Calculated properties

According to LDA, B6RhRu3 (P-6m2) has a TD-DFT optical penetration depth δp at λ = 30.4 nm of 21.3 nm, a TD-DFT optical penetration depth δp at λ = 58.4 nm of 5.3 nm, a TD-DFT reflectivity R at λ = 30.4 nm of 1.41 % and a TD-DFT reflectivity R at λ = 58.4 nm of 34.3 %. According to LDA, Cl5H4Rb (I-4) has a TD-DFT optical penetration depth δp at λ = 30.4 nm of 152.3 nm, a TD-DFT optical penetration depth δp at λ = 58.4 nm of 12.0 nm, a TD-DFT reflectivity R at λ = 30.4 nm of 0.27 %, a TD-DFT reflectivity R at λ = 58.4 nm of 5.7 % and an α⁻¹(30.4 nm)/α⁻¹(58.4 nm) of 12.7. At the LDA level, ordered W0.8Mo0.2 (I4/m) shows a TD-DFT optical penetration depth δp at λ = 30.4 nm of 9.6 nm, a TD-DFT optical penetration depth δp at λ = 58.4 nm of 5.5 nm, a TD-DFT reflectivity R at λ = 30.4 nm of 1.63 % and a TD-DFT reflectivity R at λ = 58.4 nm of 45.9 %. According to LDA, Cl6Cs2Si (Fm-3m) has a TD-DFT optical penetration depth δp at λ = 30.4 nm of 182.1 nm, a TD-DFT optical penetration depth δp at λ = 58.4 nm of 10.2 nm, a TD-DFT reflectivity R at λ = 30.4 nm of 0.41 %, a TD-DFT reflectivity R at λ = 58.4 nm of 13.1 % and an α⁻¹(30.4 nm)/α⁻¹(58.4 nm) of 17.9. At the LDA level, YRu2B2C (I4/mmm) shows a TD-DFT optical penetration depth δp at λ = 30.4 nm of 20.3 nm, a TD-DFT optical penetration depth δp at λ = 58.4 nm of 8.7 nm, a TD-DFT reflectivity R at λ = 30.4 nm of 1.45 % and a TD-DFT reflectivity R at λ = 58.4 nm of 12.2 %. According to LDA, Os3Tc (P6_3/mmc) has a TD-DFT optical penetration depth δp at λ = 30.4 nm of 17.1 nm, a TD-DFT optical penetration depth δp at λ = 58.4 nm of 3.6 nm, a TD-DFT reflectivity R at λ = 30.4 nm of 1.07 % and a TD-DFT reflectivity R at λ = 58.4 nm of 42.3 %. At the LDA level, LiHCl2 (Pmn21) shows a TD-DFT optical penetration depth δp at λ = 30.4 nm of 347.3 nm, a TD-DFT optical penetration depth δp at λ = 58.4 nm of 12.0 nm, a TD-DFT reflectivity R at λ = 30.4 nm of 0.28 %, a TD-DFT reflectivity R at λ = 58.4 nm of 8.6 % and an α⁻¹(30.4 nm)/α⁻¹(58.4 nm) of 29.1. At the LDA level, w-AlN shows a TD-DFT optical penetration depth δp at λ = 30.4 nm of 37.2 nm, a TD-DFT optical penetration depth δp at λ = 58.4 nm of 13.8 nm, a TD-DFT reflectivity R at λ = 30.4 nm of 0.75 % and a TD-DFT reflectivity R at λ = 58.4 nm of 20.4 %. According to LDA, BaBe2S3 (Cmcm) has a TD-DFT optical penetration depth δp at λ = 30.4 nm of 116.7 nm, a TD-DFT optical penetration depth δp at λ = 58.4 nm of 9.0 nm, a TD-DFT reflectivity R at λ = 30.4 nm of 0.43 %, a TD-DFT reflectivity R at λ = 58.4 nm of 15.6 % and an α⁻¹(30.4 nm)/α⁻¹(58.4 nm) of 12.9. According to LDA, AlMo2ReSi5 (Fmm2) has a TD-DFT optical penetration depth δp at λ = 30.4 nm of 22.8 nm, a TD-DFT optical penetration depth δp at λ = 58.4 nm of 15.6 nm, a TD-DFT reflectivity R at λ = 30.4 nm of 0.45 % and a TD-DFT reflectivity R at λ = 58.4 nm of 37.2 %. According to LDA, Cl6Pb (P4/mmm) has a TD-DFT optical penetration depth δp at λ = 30.4 nm of 55.3 nm, a TD-DFT optical penetration depth δp at λ = 58.4 nm of 10.3 nm, a TD-DFT reflectivity R at λ = 30.4 nm of 0.23 %, a TD-DFT reflectivity R at λ = 58.4 nm of 7.4 % and an α⁻¹(30.4 nm)/α⁻¹(58.4 nm) of 5.4. At the r2SCAN level, Al6Cu5Ni (P-3m1) shows a TD-DFT optical penetration depth δp at λ = 30.4 nm of 29.3 nm, a TD-DFT optical penetration depth δp at λ = 58.4 nm of 18.5 nm, a TD-DFT reflectivity R at λ = 30.4 nm of 0.37 % and a TD-DFT reflectivity R at λ = 58.4 nm of 7.7 %.